Calculated properties

| crystal | space group | method | volume [Å³/atom] |
|---|---|---|---|
| Ag$_{2}$SSiTe$_{2}$ | Cmc2$_{1}$ | DFT-PBEsol | 25.9 |
| Cr$_{5}$Fe$_{3}$Mn$_{3}$Si$_{5}$ | R3m | MACE-MPA-0 (machine-learned potential) | 11.2 |
| Cu$_{2}$HgS$_{2}$Se$_{2}$Si | P1 | DFT-r2SCAN | 20.8 |
| Y8Ti | I4/mmm | DFT-PBEsol | 28.9 |